Compound	Case	Theory	Remark	Result
antiparallel bilayer of Bi2Se3 on InSe in AbbA CbAcB stacking	stacking sequence read from the bottom up, capital letters denote anions, lattice-matched by strain	DFT (LDA)	not checked against measurements	energy relative to AbbA BaCbA stacking -26.28 meV per unit cell; van der Waals gap (distance between facing atomic planes) 2.600 Å; potential step (top vacuum minus bottom vacuum) -27.0 mV; interlayer shear mode frequency in the rigid-layer approximation 16.9 cm-1; rigid-layer LBM frequency 23.5 cm-1
Si (silicon)	indium–zinc complex (In_Si–Zn_Si), charge 0, spin 1/2, about Cs symmetry, nucleus: Si with 3 Si at 2.32 to 2.36 Å and 1 In at 2.54 Å, 4.56 Å from the atom with the most spin, mean of 2 alike	r2SCAN on HSE06 geometries	the cell is far too small for this state; the isotropic part lacks core polarization	²⁹Si isotropic hf coupling (Axx + Ayy + Azz)/3 -9.48 MHz; anisotropic part b of the silicon-29 hyperfine interaction (where A∥ = a + 2b) -5.66 MHz
gas-phase dissociative electron attachment e⁻ + SnMe2F → SnMe2 + F⁻	-	CCSD(T)//ωB97X-D3(BJ)	not checked against measurements	minimum energy thermochemically required for the reaction at 0 K 0.67 eV
layered hexagonal (held flat) GaN with Gd on 8.33% of the cation sites	clamped to the wurtzite phase's (0001) plane at -2% biaxial strain, one quasi-random Ga44Gd4N48 cell	HSE06 on r2SCAN+rVV10 geometries	not checked against measurements; 4f levels left out	ΔEv (Ev minus that of the wurtzite film, anion-referenced) -0.03 eV; ΔEc (conduction-band edge minus that of the wurtzite film, anion-referenced) -0.39 eV
clean (0001) facet of Ru	reaction Hf(NO3)4 → HfN4O12* (with its ring open) at a full inhibitor layer of (dimethylamino)trimethylsilane (bound by SiMe3(NMe2) → SiC5H14N* + ½ H2; 1.9 per nm²), 1.57 nm² supercell, gas pressure 10 Pa	transition-state theory on rev-vdW-DF2//r2SCAN+rVV10	not checked against measurements; from a constrained structure, not a true saddle; other bonds change too; the inhibitors move aside, over an unknown barrier; the rate leaves out the wait in a deeper state, so may be far too fast; the top may be a constrained point on the way into the layer; with estimated vibrations	log10 of the rate constant of the reverse reaction in s⁻¹ at 250 °C -20.8; log10 of the reaction probability per surface collision at 250 °C 0.0
near-interface Si DB (three O back bonds) in nitrided SiO₂ on Si(110)	distance from interface 1 into the amorphous SiO₂: 6.1 Å	hybrid DFT (HSE06)	one site in one model; one charge is only metastable; a lower electronic state wasn't relaxed; a little of the charge lies in the stack's own bands; has a partly filled orbital; this method missed its lab check	0/-1 CTL with respect to the VBM of Si 2.06 eV; Ec − E(0/-1), Si -0.94 eV; Fermi level above the amorphous SiO₂ VBM at which charge states 0 and -1 have equal formation energy 5.63 eV; depth of the (0/-1) defect level below the conduction band edge of amorphous SiO₂ 1.84 eV
a-InGaZnO₄	Zn atom (neighbours O at 1.88, 1.91, 1.98 and 2.06 Å; nearest metal In at 2.92 Å; 2.21 Å from the defect) at interstitial H (charge +1; as a hydroxyl; nearest metals Zn at 2.2 Å, In at 2.5 Å, In at 2.6 Å, Ga at 2.6 Å and In at 2.7 Å)	DFT (r2SCAN)	not checked against measurements; a learned potential made the glass; without the cell's charged background, about 0.2 eV higher per unit of positive charge; with the core hole its sign may differ	initial-state Zn 1s binding energy relative to the average for zinc in the defect-free film 0.65 eV; initial-state Zn 1s core-level binding energy shift relative to the same atom in the defect-free structure 0.59 eV
Ti solute atom at the [11̄0]-axis Σ3 symmetric tilt CSL boundary on the (112) plane of bcc Mo	solute replacing Mo at 1.4 Å from the GB plane, coverage of 1 atom per 0.73 nm²	DFT (r2SCAN)	this method missed its lab check	energy change on moving the solute from a substitutional site in bulk Mo to the segregation site 0.22 eV
one Fe atom on free-standing graphene with a six-atom hole (one ring) whose 6 rim atoms are replaced by O	where it lands, in a periodic sheet of 66 atoms	r2SCAN+rVV10	-	φ on the metal-atom side 4.07 eV
clean TiN(100)	surface Ti atom (bonded to 5 N, and to S of the adsorbate; 0.1 Å below the adsorbate-free surface's top heavy atom) beside intact adsorbed MeSH, θ = 0.86 nm⁻²	r2SCAN+rVV10	-	length of the shortest titanium–nitrogen bond 2.07 Å; longest Ti-N bond distance 2.13 Å; d(Ti–S_ads) 2.66 Å
a-TiO₂ (4.1 OH/nm²)	H2 adsorbed on a full inhibitor layer of acetic acid (bound by AcOH + OH* → C2H3O2* + H2O; 4.1 per nm²), 1.46 nm² surface unit cell	r2SCAN+rVV10	one patch of a glass that a learned potential made	change in the cell's dipole moment on adsorption (positive if its positive end points outward) -0.02 e Å; zero-point energy correction to the adsorption energy 0.06 eV; harmonic ΔS of adsorption at 250 °C and 1 bar -75 J/(mol K)
one C atom on free-standing graphene with a six-atom hole (one ring) whose 6 rim atoms are replaced by N	-	r2SCAN+rVV10	not checked against measurements; roughly relaxed, and needn't be a minimum or a saddle	energy relative to the free atom (held at the neck of the widest channel) -0.67 eV